Computed values

[MACE-MPA-0 (machine-learned potential)] Ti3CoIr2Rh3Al3 (Imm2) (remark: doubtful: it relaxed to a cell whose proportions differ from the given one's by over 8%): shear modulus (Hill average) = 58.41 GPa, Young's modulus (Hill average) = 160.7 GPa, highest zone-centre vibration of the computed cell = 332.6 cm⁻¹, energy of mixing from TiIrRhAl and TiCoRhAl in the I-4m2 structure = 1.318 meV/atom, Poisson's ratio (Hill average) = 0.376, longitudinal speed of sound in a polycrystal = 5.519 km/s
[MACE-MPA-0 (machine-learned potential)] RhPtAl2 (P4/mmm): shear modulus (Hill average) = 72.12 GPa, Young's modulus (Hill average) = 193.3 GPa, Poisson's ratio (Hill average) = 0.340, longitudinal speed of sound in a polycrystal = 5.361 km/s, transverse speed of sound in a polycrystal = 2.640 km/s, elastic Debye temperature = 365.1 K
[MACE-MPA-0 (machine-learned potential)] Mg2Ag3PdAl4 (P1) (remark: doubtful): shear modulus (Hill average) = 25.77 GPa, Young's modulus (Hill average) = 69.04 GPa, highest zone-centre vibration of the computed cell = 320.9 cm⁻¹, energy of mixing from MgAg2Al2 and MgPd2Al2 in the C2/m structure = -2.597 meV/atom, Poisson's ratio (Hill average) = 0.340, longitudinal speed of sound in a polycrystal = 4.363 km/s
[PET-OMAD-S (machine-learned potential)] YSc2In3Te6 (C2/m): shear modulus (Hill average) = 23.52 GPa, Young's modulus (Hill average) = 57.16 GPa, Poisson's ratio (Hill average) = 0.215, longitudinal speed of sound in a polycrystal = 3.306 km/s, transverse speed of sound in a polycrystal = 1.991 km/s, elastic Debye temperature = 210.8 K